- hydroxylated α-cristobalite SiO2(101) (single silanols, 4.9 OH/nm²), band of the bend of OH bonded to Si (mixed with the Si-O stretch of OH bonded to Si; motion of the slab's own bonds; the lower in wavenumber of 2 such; 4 modes per cell) at the reacting site after the step O-MoOCl3* + H2O → O-MoOCl2(OH)* + HCl (earlier: MoOCl4 binds at O-H and loses Cl as HCl), cell area 1.6 nm²: r²SCAN+rVV10 (remark: such values missed their lab check in r2SCAN+rVV10; the product may have lower forms) harmonic wavenumber (intensity-weighted mean) 974 cm-1